Computed values

[MACE-MPA-0 (machine-learned potential)] FeCo₂Ni [P4/mmm]: elastic constant C44 = 118.2 GPa, Poisson's ratio (Hill average) = 0.303, longitudinal speed of sound in a polycrystal = 5.715 km/s, transverse speed of sound in a polycrystal = 3.036 km/s, elastic Debye temperature = 450.6 K
[MACE-MPA-0 (machine-learned potential)] ZrTiFe₇ [Cm]: formation energy = -0.15 eV per atom
[HSE06] TiPt4Cu [F-43m], on the lattice of TiCo4Cu: density of states within about 0.2 eV of the Fermi level = 0.356 states/eV per atom
[MACE-MPA-0 (machine-learned potential)] Zr₂Li₃Ga [Fmmm]: formation energy = 0.01 eV per atom
[PBEsol+DMFT] Mn₂CoMg [F4̄3m] (remark: not the ground state): largest lasting moment of a d shell in the paramagnet = 3.195 μB, largest instantaneous moment of a d shell = 3.430 μB
[r2SCAN] Pb₂SnZnTe₄ [P4/mmm], at 8 GPa: volume = 27.7 Å³ per atom
[HSE06] CuCo [Pmma]: density of states within about 0.2 eV of the Fermi level = 0.228 states/eV per atom, spin polarisation near the Fermi level = -2.39 %, largest spin moment on one atom = 2.282 μB
[PET-MAD-S 1.6 (machine-learned potential)] LiLuCl₄ [I4₁/a] (remark: without LO-TO splitting): highest zone-center phonon frequency = 358 cm⁻¹
[r2SCAN+rVV10] C₇H₁₀N₂O₂ [P1̄], at 6 GPa: calculated band gap = 4.45 eV
[PBEsol] Fe₂Au₃Ge [P6₃/mmc]: density = 12.80 g/cm³, mean distance to the nearest neighbour = 2.481 Å, lattice constant a = 5.539 Å, lattice constant c = 7.570 Å, mean distance from the Au site to its 12 nearest neighbours = 2.851 Å
[OFR2] TiPd₂Ag₄ [C2/m], -1% uniaxial deformation along [010]: density of states within about 0.2 eV of the Fermi level = 0.461 states/eV per atom
[r2SCAN+D3(BJ)] C₂₆H₁₇F₂NO₄ [P1̄], at 2 GPa: calculated band gap = 2.97 eV